{"compound": "β-Si₃N₄(0001) with 6.0 NH₂/nm² and 6.0 NH/nm²", "system": "band of the rock of NH2 bonded to Hf (one mode per cell) at the reacting site after the step N-Hf(NH2)(NEtMe)2* + NH3 → N-Hf(NH2)2(NEtMe)* + HNEtMe (earlier: Hf(NEtMe)4 binds at N-H and loses NEtMe as HNEtMe, then NH3 replaces the grafted group's NEtMe with NH2, releasing HNEtMe), simulation cell of 1.5 nm²", "method": "r²SCAN+rVV10", "remark": "the product may have lower forms; less sure, as it couples to atoms that were held", "relative weight of the specified vibration in the band [%]": 54}